Calculated properties

TASK predicts that oxygen-vacancy–sulfur complex near the interface of an amorphous HfO2 film on amorphous InGa3Zn2O8 (distance from interface 1 into the amorphous InGa3Zn2O8: 0.7 Å) (remark: one site in one model; shallow levels aren't counted; includes a wider rearrangement of the stack; a more oxidized form may be more stable) has a most stable defect charge state with the Fermi energy at the amorphous InGa3Zn2O8 valence-band edge of 6 e.